Simulation summary

compound  space group  system  functional  remark  result
homogeneous gas reaction Al(CH3)3 + CH3 → Al(CH2)(CH3)2 + CH4 (abstraction route)  -  -  PW6B95-D3(BJ)//ωB97X-D3(BJ)  -  ΔH_rxn at 298 K -30.2 kJ/mol
C adatom on a freestanding 2H-MoTe2 monolayer  -  -  dielectric-dependent range-separated hybrid r²SCAN  the defect holds the carrier little better than the perfect sheet does; the same atoms are lower as another defect; one charge is never the lowest in HSE06 (negative U); such values missed their lab check  (0/1-) charge transition level above the VBM 2.02 eV; (0/1-) charge transition level below the CBM -0.12 eV; (0/-1) transition level referenced to vacuum -3.38 eV; (1-/2-) charge transition level above the VBM 2.03 eV; (1-/2-) charge transition level below the CBM -0.13 eV; (-1/-2) transition level referenced to vacuum -3.37 eV
bare, unpassivated amorphous InGaZnO4  -  Si atom (bonded to 2 N and 2 C) of intact adsorbed SiMe2(NMe2)2, adsorbed at a surface density of 0.86 × 10¹⁴ per cm²  HSE06 ΔSCF on r²SCAN+rVV10 geometries  its lab check passed, but had no case like this; one small patch, and a learned potential made the glass  Si 2p3/2 XPS peak position on a binding-energy scale zeroed at the adsorbate-free surface's vacuum level and calibrated with one measured line 108.00 eV
α-cristobalite SiO2(101) with 4.9 single silanols per nm²  -  C atom (in C4H11NSi; bonded to 3 H and Si; one of 2 alike) of the adsorbed product of the step O-SiMe2(NMe2)* + H → O-SiMe2(NMeCH2)* + H2 (earlier: SiMe2(NMe2)2 binds at O-H and loses NMe2 as HNMe2), coverage 0.61 per nm²  r²SCAN ΔSCF on r²SCAN+rVV10 geometries  its lab check passed, but had no case like this; the product may have lower forms  C 1s XPS peak position on a binding-energy scale zeroed at the adsorbate-free surface's vacuum level and calibrated with one measured line 289.95 eV
the Al adatom on Al/Lu-terminated L12 Al3Lu(111)  -  ideal cut  PBEsol + transition-state theory with r²SCAN vibrations  the same calculation in r2SCAN missed its lab check on pure metals' adatoms; this ideal face wouldn't be stable in equilibrium  log10 of the defect diffusivity in cm²/s at 300 °C -7.4
hydroxylated monoclinic ZrO2(-111), with 4.5 bridging OH per nm²  -  reaction O-H* + Hf(NMe2)4 → O-Hf(NMe2)3* + HNMe2 (first ligand exchange), 1.33 nm² cell  r²SCAN+rVV10  -  QTAIM (Bader) charge of the reacting H atom at the transition state 0.56 e; QTAIM (Bader) charge of the reacting Hf atom at the transition state 2.60 e; QTAIM (Bader) charge of the reacting N atom at the transition state -1.21 e
niobium disilicide  P6222  at stoichiometry  RPBE + transition-state theory with r²SCAN vibrations  the same calculation in r2SCAN missed its lab check on diffusion in compounds; a lower path may exist  E_a of Nb net-transport diffusivity (not tracer) at 300 °C, ⊥ c 6.16 eV; common logarithm of the basal-plane net-transport diffusivity (not the tracer value) of niobium in cm²/s at 100 °C -83.0; common logarithm of the basal-plane net-transport diffusivity (not the tracer value) of niobium in cm²/s at 300 °C -54.0; common logarithm of the basal-plane net-transport diffusivity (not the tracer value) of niobium in cm²/s at 400 °C -45.9
H/Si0.5Ge0.5(100)-(2×1) at a coverage of one H on each dimer atom  -  etch step (*GeH)(*Si)2SiH + H2O(g) → (*GeH)(*Si)SiH(OH) + *SiH (H2O breaking the Si-Si back bond), silicon atom with starting bonds of 1.49 Å to hydrogen, 2.35 and 2.36 Å to silicon and 2.46 Å to germanium, losing the 2.36 Å bond, 1.22 nm² simulation cell  transition-state theory on r²SCAN+rVV10  this method missed its lab check on barriers; one random arrangement of the alloy  log10(r/s⁻¹) for barrier crossing per vacant site from the gas at 1 Torr and 25 °C -19.0; log10(r/s⁻¹) for barrier crossing per vacant site from the gas at 1 Torr and 250 °C -9.9; log10(r/s⁻¹) for barrier crossing per vacant site from the gas at 1 Torr and 600 °C -4.9; decadic logarithm of the barrier-crossing rate constant in s⁻¹ from the adsorbed state at 25 °C -13.9; decadic logarithm of the barrier-crossing rate constant in s⁻¹ from the adsorbed state at 250 °C -3.4
Si–O bond rupture in the Si(NH2)3-OSiH3 cluster model of silicon oxynitride on acid hydrolysis by H3O⁺ in aqueous medium  -  extra explicit waters: 3, etchant: 1 M, mechanism: associative, path: alternative to the lowest found  r²SCAN-D4/SMD//B3LYP-D4  this method missed its lab check  free energy of activation ΔG_act (25 °C, max. rise from reactants or any prior minimum) 96.2 kJ/mol
initially bare cubic TaN(100), after replacing 1.3 N per nm² by 3 Cl each  -  0.77 nm² surface cell  r²SCAN+rVV10  from a provisional projection; r2SCAN+rVV10's magnetism here may be an artefact; the starting surface has a lower form  mean ICOHP of the intact Ta–N back bonds before modification, for surface Ta bonded to 1 Cl of the added atoms -4.10 eV; mean ICOHP of remaining tantalum–nitrogen back bonds after the modification at surface Ta attached to 1 added Cl -3.89 eV
the aqueous reaction NH3 + SiF(NH2)2(NHSiH3) → SiH3(NH2) + SiF(NH2)3  -  undissociated molecules at 1 mol/L in pure water, no explicit solvent  LC-ωPBE-D3(BJ)/SMD//B3LYP-D4  checked against only a few measurements  ΔG_rxn at 25 °C 8.8 kJ/mol
gaseous CHBr3⁺  -  doublet, rearranged, cation of: tribromomethane  ωB97X-D3(BJ)  -  lowest Hirshfeld spin population on a single Br atom 0.00; maximum Hirshfeld spin population ρ_s(Br) 0.49
gas-phase reaction AlH2(OiPr) → AlH2 + OiPr  -  -  a collision-limit estimate on CCSD(T)//PBE0-D3(BJ)  not checked against measurements  log10 of an upper bound on the high-pressure rate constant in s⁻¹ at 200 °C -36.1; log10 of an upper bound on the high-pressure rate constant in s⁻¹ at 300 °C -26.6; log10 of an upper bound on the high-pressure rate constant in s⁻¹ at 400 °C -19.9
amorphous Ga2O3  -  H atom (neighbours Ga at 1.65 Å (which has 4 O), Ga at 1.70 Å (4 O); nearest O at 2.35 and 2.46 Å) at an O vacancy holding one H (charge 0; as H on metal; the missing O was bonded to 3 Ga; nearest metals Ga at 1.7 Å, Ga at 1.8 Å, Ga at 2.4 Å, Ga at 3.0 Å and Ga at 3.2 Å)  HSE06 on r²SCAN geometries  not checked against measurements; a learned potential made the glass; this form is never the stable one in HSE06  ¹H isotropic hyperfine parameter a -0.1 MHz; smallest-magnitude principal value of the ¹H hyperfine tensor -0.8 MHz; ¹H hyperfine coupling tensor principal component (intermediate in magnitude) -1.2 MHz; A_max(¹H) (hyperfine principal value of largest magnitude) 1.8 MHz
Ti5Si3  P63/mcm  0.2 at.% excess Ti  r²SCAN + dilute-defect thermodynamics  this method missed its lab check on diffusion in compounds  effective activation energy for Ti-vacancy-mediated diffusion in the basal plane at 300 °C (formation + migration) 6.45 eV
amorphous oxide of Ga and Zn in the atomic ratio 2:1  -  H atom (neighbours Ga at 1.61 Å (which has 4 O); nearest O at 2.60 and 2.75 Å) at an O vacancy holding one H (charge +1; as H on metal; the missing O was bonded to 3 Ga; nearest metals Ga at 1.9 Å, Ga at 2.4 Å, Ga at 2.6 Å, Ga at 3.0 Å and Zn at 3.3 Å)  r²SCAN  such values missed their lab check, which had only other elements; a learned potential made the glass; includes a lasting rearrangement of the glass  ²H quadrupole coupling constant C_Q 0.063 MHz; quadrupolar asymmetry parameter η_Q 0.12
loss of one H atom from adsorbed COH to the surface, forming CO* and H*, on Si-terminated NiSi2(111)  -  -  r²SCAN+rVV10//rev-vdW-DF2  not checked against measurements  reaction energy relative to isolated adsorbed species, without coadsorbate interactions -0.86 eV
CH3C(C)NH2* → CH3C(C)NH* + H* on Rh(111)  -  -  harmonic transition-state theory on r²SCAN+rVV10//rev-vdW-DF2  the same calculation in rev-vdW-DF2 missed its lab check on barriers; the slab's lower magnetic state isn't used  decadic logarithm of the forward rate coefficient in s⁻¹ at 200 °C 4.2; decadic logarithm of the forward rate coefficient in s⁻¹ at 300 °C 5.9; decadic logarithm of the forward rate coefficient in s⁻¹ at 400 °C 7.1; log10 k_b (s⁻¹ per site, unit coverages) at 300 °C 5.5
a Si vacancy with added 2 H near the interface of SiO2 on the polar faces of 4H-SiC  -  3.2 Å into the 4H-SiC from interface 1, the Si face, (0001), of 4H-SiC against SiO2  r²SCAN  one site in one model; not checked against measurements  total binding energy with respect to 2 isolated H atoms (positive = stable), with the charge state held at -1 8.26 eV; total binding energy with respect to 2 isolated H atoms (positive = stable), with the charge state held at -2 8.30 eV; binding energy (positive if bound) relative to 2 free H atoms (Fermi level at mid-gap of 4H-SiC) 8.26 eV; binding energy (positive if bound) relative to 2 free H atoms (Fermi level at the CBM of 4H-SiC) 8.09 eV
TiN  Fm-3m  (221) surface, unreconstructed, vicinal to N-ended (111), lowest-energy edge termination in PBEsol at midway chemical potentials, whose least coordinated atom is N with 3 neighbours, with 0.67 fewer N atoms per period than the crystal and its terraces would have  LDA on rescaled PBEsol geometries  not checked against measurements  surface energy (chemical potentials midway between the pure elements' limits) 3.65 J/m2
Si-Si scission by HF2⁻(aq) (Si model cluster: Si(OH)3-SiH3)  -  plus 3 explicit H2O, etchant conc. 1 M, proceeding associatively  ωB97M-V/SMD//B3LYP-D4  this method missed its lab check  gas-phase electronic component of the free-energy barrier at 25 °C -100.1 kJ/mol; continuum solvation term of the activation Gibbs energy ΔG‡ at 25 °C 75.8 kJ/mol; zero-point correction to the Gibbs free energy barrier at 25 °C 15.0 kJ/mol; thermal enthalpy contribution to the Gibbs free energy of activation at 25 °C -2.8 kJ/mol; ΔG‡ − ΔH‡ at 25 °C (entropic term, −TΔS‡) 58.8 kJ/mol
the gas-phase dissociation BiMe3 → BiMe2 + CH3  -  -  r²SCAN-D4//ωB97X-D3(BJ)  not checked against measurements  0 K bond dissociation energy 1.98 eV
a (001) superlattice of rutile TiO2 and GeO2  -  1 and 3 cation planes in turn, stress-free, space group Cmmm, the ideal rutile cell's axes a ≤ b  LDA  the same calculation in r2SCAN+rVV10 missed its lab check; undoped rutile TiO2 comes out much too soft  polar soft-mode frequency ω_SM along a 122 cm^-1; soft-mode wavenumber along b 122 cm^-1; soft-mode wavenumber along c 433 cm^-1; fraction of the a-axis ionic permittivity due to the soft mode 0.28; soft-mode dielectric strength normalised to the sum over all polar phonons (E ∥ b) 0.28; ratio of the soft-mode dielectric strength to the ionic permittivity along c 0.84
TiN(001)/a-HfO2/TiN(001) stack  -  added O atom (bonded to 5 Ti at 2.05 to 2.26 Å; in the electrode's outer plane) at O on N's site (in the electrode's outer plane) in a stack  r²SCAN  one small model of the interface; the stack has a lower, rebuilt form  Bader partial charge q of oxygen (ground state) -1.40 e
a-Ta2O5 (4.7 OH/nm²)  -  reaction O-H* + MoCl5 → O-MoCl4* + HCl at a full inhibitor layer of butylphosphonic acid (bound by BuPO3H2 + OH* → PC4H10O3* + H2O; 4.7 per nm²), less one molecule per cell,, supercell area 1.27 nm², p_gas = 10 Pa  transition-state theory on rev-vdW-DF2//r²SCAN+rVV10  not checked against measurements; from a constrained structure, not a true saddle; one patch of a glass that a learned potential made; other bonds change too; the reference layer relaxed to a lower form; the separated products may be too high; the slab has a lower form; with estimated vibrations  log10 of the net rate per site in s⁻¹ at 250 °C, ignoring competing reactions -14.8; log10 of the net rate per site in s⁻¹ at 400 °C, ignoring competing reactions -11.6; log10 of the net rate per site in s⁻¹ at 550 °C, ignoring competing reactions -9.5
unsupported (100) thin film of I41/amd anatase TiO2 with a thickness of 3 metal-atom layers  -  clean slab  LDA on r²SCAN+rVV10 geometries  not checked against measurements; it may have no barrier to the lower form; only metastable  surface energy (mean of both faces) 0.99 J/m2; absolute vacuum-level difference between the two surfaces 0.00 eV
diamond cubic silicon  Fd-3m  B–vacancy pair, net magnetization 1 μB (q = 0), 2 μB (q = -1)  DD-r²SCAN  the spin is unsure; such values missed their lab check  vertical transition energy for radiative electron capture, initial charge state 0 0.23 eV; vertical optical ionization energy, electron to the conduction band, initial charge state -1 0.63 eV; photon energy of vertical emission on hole capture at charge -1, if radiative 0.52 eV; vertical valence-band-to-defect transition energy, initial charge 0 0.91 eV
first intermediate in the aqueous oxidation of the Ga-P bond of GaCl2(H2O)-PH2 (a cluster model of GaP) by H2O2  -  3 further explicit waters, etchant at 1 mol/L, multistep oxidation; at this point: with the bond whole and no new group other than water on the metal after the oxidant has split  B3LYP-D4/C-PCM  -  Ga(central)–P(leaving) bond length 2.369 Å
pristine (-111) facet of m-HfO2  -  Cl atom (bonded to B, and to Hf of the surface; one of 2 alike) of intact adsorbed BCl3, adsorbed at a surface density of 0.76 × 10¹⁴ per cm²  r²SCAN on r²SCAN+rVV10 geometries  -  ground-state partial charge on Cl from Bader analysis -0.68 e; Bader atomic charge q(Cl) in the core-hole final state, hole charge counted 0.02 e; Bader electrons gained by the adsorbate upon core-hole creation (overestimates the charge transfer) 0.20; range of initial-state Cl 2p3/2 core-level shifts among like atoms (max − min) 0.17 eV
an extra Ru atom in amorphous Si4O5N2  -  charge +1, Fermi level at mid-gap, mean over cells' lowest sites  DD-PBE0 on r²SCAN geometries  not checked against measurements; a learned potential made the glass  solution energy relative to a free Ru atom -2.33 eV
the reaction Mo(NH2)(CO)3* → Mo(CO)3* + NH2* on Mo/N-terminated β-Mo2N(001)  -  -  harmonic transition-state theory on r²SCAN+rVV10//rev-vdW-DF2  the same calculation in rev-vdW-DF2 missed its lab check on barriers  decadic logarithm of the forward rate coefficient in s⁻¹ at 200 °C 4.7; decadic logarithm of the forward rate coefficient in s⁻¹ at 300 °C 6.2; decadic logarithm of the forward rate coefficient in s⁻¹ at 400 °C 7.2; log10 k_b (s⁻¹ per site, unit coverages) at 300 °C 8.4
the reaction cyclo[CH(SiCl2)CHCHCHCH]* → cyclo[CH(SiCl)CHCHCHCH]* + Cl* on CoSi2(111)  -  -  non-spin-polarized r²SCAN+rVV10//rev-vdW-DF2  the same calculation in rev-vdW-DF2 missed its lab check; these minima needn't be the lowest  E_TS − E_min, with min the local minimum just before the transition state 0.279 eV; reverse barrier height measured from the first local minimum past the saddle point 0.393 eV